Calculated properties

compound & system & functional & remark & thermodynamic energy threshold E_thr at 0 K [eV] \\
\hline
gas-phase dissociative ionization e⁻ + HCOOMe → O2CH + CH3⁺ + 2 e⁻ & parent molecule: methyl formate & B2GP-PLYP-D3(BJ)//ωB97X-D3(BJ) & this method's mean absolute error is over its lab check's limit & 13.65 \\
Cl atom elimination from SnCl3(NCO) upon gas-phase electron capture to leave the SnCl2(NCO)⁻ anion & - & ωB97M-V//ωB97X-D3(BJ) & not checked against measurements & -0.60 \\
InH + I⁻ channel of DEA to gaseous InHI & - & r2SCAN-D4//ωB97X-D3(BJ) & not checked against measurements & -1.16 \\
gas-phase dissociative ionization e⁻ + In(OEt) → In + OEt⁺ (rearranged) + 2 e⁻ & - & r2SCAN-D4//ωB97X-D3(BJ) & not checked against measurements & 9.70 \\
H⁺ fragment ion production via e⁻ + SbH3 → SbH2 + H⁺ + 2e⁻ in the gas phase & - & CCSD(T)//ωB97X-D3(BJ) & not checked against measurements & 16.38 \\
the gas-phase ion-pair formation e⁻ + GaMe2(OEt) → GaMe2⁺ + OEt⁻ + e⁻ & - & PBE0-D3(BJ)//ωB97X-D3(BJ) & not checked against measurements & 8.29 \\
gas-phase dissociative electron attachment e⁻ + Hf(NH2)(NMe2)3 → Hf(NMe2)3 + NH2⁻ & - & B2GP-PLYP-D3(BJ)//ωB97X-D3(BJ) & not checked against measurements & 3.98 \\
gas-phase dissociative electron attachment e⁻ + PH(OMe) → PH⁻ + OCH3 & - & B2GP-PLYP-D3(BJ)//ωB97X-D3(BJ) & not checked against measurements & 2.42 \\
gas-phase dissociative ionization e⁻ + GeH3(SMe) → GeH2(SMe) + H⁺ + 2 e⁻ & - & CCSD(T)//ωB97X-D3(BJ) & not checked against measurements & 17.06 \\
O⁺ fragment ion production via e⁻ + HfOCl2 → HfCl2 + O⁺ + 2e⁻ in the gas phase & - & r2SCAN-D4//ωB97X-D3(BJ) & not checked against measurements & 21.14 \\
the gas-phase dissociative ionization e⁻ + TiF2(NMe2) → TiF2 + NMe2⁺ + 2 e⁻ & - & B2GP-PLYP-D3(BJ)//ωB97X-D3(BJ) & not checked against measurements; a ground state's spin is unsure; the ion is taken intact, though it has a lower isomer & 12.52 \\
I atom elimination from ReI4 upon gas-phase electron capture to leave the ReI3⁻ anion & - & PBE0-D3(BJ)//ωB97X-D3(BJ) & not checked against measurements & -0.56 \\